Compound; Case; Method; Remark; Result
CHCHCHCHCCCHCH* → CHCHCCCHCH* + C2H2* step on the Si-terminated IrSi(011) surface, indexed with b < a < c; -; harmonic transition-state theory on r2SCAN+rVV10//rev-vdW-DF2; the same calculation in rev-vdW-DF2 missed its lab check on barriers; "log10 of the forward rate constant in s⁻¹ at 200 °C -0.6; log10 of the forward rate constant in s⁻¹ at 300 °C 1.9; log10 of the forward rate constant in s⁻¹ at 400 °C 3.6; log10(k_rev/s⁻¹) at 300 °C, per site at unit coverages -1.0"
SiF4* dissociation to SiF3* + F* on Si/Ir(211) with 16.4 Si atoms/nm²; 1.09 nm² of surface per periodic cell; harmonic transition-state theory on r2SCAN+rVV10//rev-vdW-DF2; "the same calculation in rev-vdW-DF2 missed its lab check on clean surfaces' barriers; the surface itself rearranges; the layer rearranges into a lower form than its reference; the layer is metastable"; "log10 of the forward rate constant in s⁻¹ at 200 °C 1.5; log10 of the forward rate constant in s⁻¹ at 300 °C 3.3; log10 of the forward rate constant in s⁻¹ at 400 °C 4.5; log10(k_rev/s⁻¹) at 300 °C, per site at unit coverages -3.4"
elementary step AlF3* → AlF2* + F* at the Al/Ir-terminated (110) surface of IrAl; -; harmonic transition-state theory on rev-vdW-DF2; this method missed its lab check on barriers; "log10 of the forward rate constant in s⁻¹ at 200 °C 5.1; log10 of the forward rate constant in s⁻¹ at 300 °C 6.5; log10 of the forward rate constant in s⁻¹ at 400 °C 7.5; log10(k_rev/s⁻¹) at 300 °C, per site at unit coverages 11.5; log10 of the reactive sticking coefficient at 300 °C 0.0"
the reaction BH2N(C(CH3)(NCH3))(CH3)* → Me-amd* + BH2* on Cu(111); Me-amd: N,N'-dimethylacetamidinate; harmonic transition-state theory on RPBE//rev-vdW-DF2; the reactant is unbound in this method, so this means little; "log10 of the forward rate constant in s⁻¹ at 200 °C 2.3; log10 of the forward rate constant in s⁻¹ at 300 °C 4.3; log10 of the forward rate constant in s⁻¹ at 400 °C 5.7"